RPBE on r2SCAN geometries gives gold interstitial in amorphous Ru80P20 (relaxed from the largest voids, mean over sites) (remark: not checked against measurements; a learned potential made the glass; other atoms move most in some hops) a solution energy at the easiest hop's saddle (against bulk Au) of 3.19 eV.
ωB97M-V/SMD//B3LYP-D4 gives the aqueous cleavage of the Si-O bond of SiF3-OAl(OH)3⁻ (a cluster model of a silicate of Al) by OH⁻ (3 further explicit waters, etchant at 1 mol/L, associative path) (remark: this method missed its lab check; continuum solvation is poor at so high a charge; includes the metal's uptake of water; the metal may hold too few waters; forms with a further bridge, which can be much lower, were left out) an electronic energy of the reactant complex relative to the separated reactants of -70.8 kJ/mol, an electronic energy of the first transition state relative to the separated reactants (Si-O forms) of -52.3 kJ/mol, an electronic energy of the first intermediate relative to the separated reactants (adduct) of -42.8 kJ/mol, an electronic energy of the second transition state relative to the separated reactants (2 H transfers) of -39.9 kJ/mol, an electronic energy of the second intermediate relative to the separated reactants (adduct) of -132.3 kJ/mol and an electronic energy of the third transition state relative to the separated reactants (2 H transfers) of -49.5 kJ/mol.
ωB97M-V/C-PCM//B3LYP-D4 gives the aqueous-phase hydrolysis of the Si-O linkage by H3O⁺ in the Si(OH)2F-OSi(OH)3 cluster representing SiO2 (1 further explicit water, etchant at 1 mol/L, associative path) (remark: this method missed its lab check; the change with temperature is unreliable; with so few waters the barrier may be far off) a log10 of the Eyring rate per bond in s⁻¹ (80 °C, 1 mol/L of etchant) of -1.5 and a log10 of the Eyring rate per bond in s⁻¹ (160 °C, 1 mol/L of etchant) of -0.6.
PBEsol on r2SCAN+rVV10 geometries predicts that a wurtzite Al0.67Sc0.33N(0001) thin-film capacitor with its top and bottom Pt(111) electrodes shorted together (8 cation planes thick, ordered alloy with zigzag chains of the rarer cation, fcc Pt strained to fit the film, single domain, with In in place of all the outermost cations at its top interface, polarized toward the top interface) (remark: not checked against measurements; a band edge is near the Fermi level in r2SCAN+rVV10, so carriers may spill into the film) has an out-of-plane electric field in the film (negative if it opposes the polarization) of 6.8 MV/cm.
HSE06 hybrid DFT predicts that the sulfur–calcium complex (S_O–Ca_Hf) in monoclinic HfO2 (No. 14) (charge -1, spin 1/2, on the O site with 3 Hf at a mean 2.08 Å, about C1 symmetry, nucleus: O with 3 Hf at 2.05 to 2.25 Å and 1 S at 2.35 Å, 2.35 Å from the atom with the most spin) (remark: this charge is never the stable one) has an isotropic ¹⁷O hyperfine coupling a of -56.6 MHz, an axial ¹⁷O hyperfine coupling b (A∥ = a + 2b) of -45.1 MHz, a quadrupole coupling eQVzz/h of ¹⁷O of -2.86 MHz, a field-gradient asymmetry η of 0.31, a net spin on the atom (in its Voronoi cell) of 0.267 electrons and a net s spin on the atom (in its PAW sphere) of 0.008 electrons.
r2SCAN meta-GGA gives an O atom (bonded to 2 In and 1 Ga; 3.97 Å from the defect) at interstitial H (charge +1; as a hydroxyl; nearest metals Ga at 2.2 Å, Ga at 2.4 Å, Zn at 2.5 Å, In at 3.0 Å and In at 3.0 Å) in amorphous In-Ga-Zn-O (In:Ga:Zn = 3:2:1) (remark: not checked against measurements; a learned potential made the glass; without the cell's charged background, about 0.2 eV higher per unit of positive charge; with the core hole its sign may differ) an initial-state O 1s binding-energy shift (relative to its element's mean in the defect-free film) of 0.02 eV and an initial-state O 1s binding-energy shift (relative to the same atom without the defect) of 0.06 eV.
rev-vdW-DF2 predicts that adsorbed Al(CH3)2Cl on Me-amd-precovered (3.0 nm⁻²) Al/Ni-terminated NiAl(110) (1.64 nm² cell, Me-amd: N,N'-dimethylacetamidinate) (remark: this method missed its lab check on clean surfaces; the clean surface's cell may differ in width; it binds differently on the clean surface) has a change in adsorption energy from the clean surface (positive if weaker) of 0.69 eV.
RPBE on r2SCAN+rVV10 geometries predicts that a shorted metal-ferroelectric-metal structure of Pca2_1 ZrO2(001) with Zr-terminated ZrN(111) as top and bottom electrodes (8 cation planes thick, rock-salt ZrN strained to fit the film, abrupt single-domain model, polarization counted from cubic fluorite) (remark: not checked against measurements; the electrode is strained by up to 6.2%; a band edge is near the Fermi level in r2SCAN+rVV10, so carriers may spill into the film) has an out-of-plane electric field in the film (negative if it opposes the polarization) of -3.1 MV/cm.
RPBE at r2SCAN's lattice gives Mg on Al's site next to N on O's site in alpha-Al2O3 (R-3c) (charge +3, C1 symmetry, local vibrational mode: the highest of 2) (remark: its lab check passed, but had no case like this) a harmonic wavenumber of 1082 cm-1.
PBEsol with a finer k-mesh on r2SCAN+rVV10 geometries predicts that WZ AlN(0001) between (0001)-oriented ruthenium plates with no voltage across them (8 cation planes thick, hcp Ru strained to fit the film, abrupt single-domain model, with 1/3 N removed for each outermost cation at its top interface, polarized toward the top interface) (remark: the same calculation in HSE06 missed its lab check; a band edge may be pinned at the Fermi level) has an electron barrier (interface that the polarization points away from) of 2.45 eV, an electron barrier (interface that the polarization points toward) of 0.19 eV, a hole barrier (interface that the polarization points away from) of 1.69 eV and a hole barrier (interface that the polarization points toward) of 3.95 eV.
PBE0-D3(BJ)//ωB97X-D3(BJ) predicts that the gas-phase reaction Al(CH3O)F2 + CH3OH → Al(CH3O)2F + HF has a reaction enthalpy at 298 K of 43.7 kJ/mol.
HSE06 hybrid DFT predicts that Al on Ga's site with added H near the interface of amorphous SiO2 on β-Ga2O3(-201) (2.5 Å into the β-Ga2O3 from interface 1) (remark: one site in one model; a metastable level; its depth differs with its charge; this method missed its lab check) has a transition level above valence band of β-Ga2O3 (+2/+1) of 0.38 eV.